K2SbNbO6 (Pmm2) / LAK (remark: doubtful) / hole mass (harmonic mean over directions) 1.288 m_e
calcite-type GaBO3 (No. 167) / DFT-PBE / electron effective mass 0.58 electron masses